formula  system  functional  remark  isotropic hyperfine parameter a for ²⁷Al [MHz]  ²⁷Al anisotropic hyperfine constant b (A∥ = a + 2b) [MHz]
AlN  Sb incorporated on the N sublattice, charge -1, spin 1/2, about Cs symmetry, nucleus: Al with 4 N at 1.90 to 1.94 Å, 3.24 Å from the atom with the most spin  DD-PBE0 on HSE06 geometries  the isotropic part lacks core polarization  40.4  1.15
corundum (Al2O3)  Pd incorporated on the Al sublattice, charge -1, spin 1, about C3 symmetry, nucleus: Al with 6 O at 1.81 to 1.99 Å, 3.56 Å from the atom with the most spin, mean of 3 alike  r2SCAN on HSE06 geometries  the isotropic part lacks core polarization  1.19  0.49